Formula & System & Method & Remark & Result \\
\hline
the reaction HCl* → Cl* + H* on Si-terminated NbSi2(10-12) precovered with 13.7 O per nm² & 1.53 nm² cell & harmonic transition-state theory on r2SCAN+rVV10//rev-vdW-DF2 & the same calculation in rev-vdW-DF2 missed its lab check on clean surfaces' barriers; the layer has a lower arrangement that the search missed; the surface itself rearranges; counts from the reactant's rearranged layer; the top may be too high, as its layer is in a higher form than the reactant's; may include a further rebuilding of the surface; a lower path, on which other bonds change too, may exist; any barrier to entering the layer is left out; no saddle, as the path falls straight to the products & common logarithm of the reaction probability per surface collision from the gas phase at 300 °C, layer blocking not included -1.7 \\
Ga-site-doped InGaZnO$_{4}$ (R3m, Ge/(Ge + Ga) = 4 at.%, N_Ge = 4.9×10²⁰ cm⁻³) & non-SOC calculation, crystal with distinct Ga and Zn layers, ordered array of charge-neutral dopants, undoped lattice constants from r2SCAN & DFT-r2SCAN & not checked against measurements & root-mean-square matrix element for electron scattering by dopants, multiplied by the cell volume, at wavevector transfer 0.50 Å⁻¹ and 0.80 eV from the band edge 97 eV Å³ \\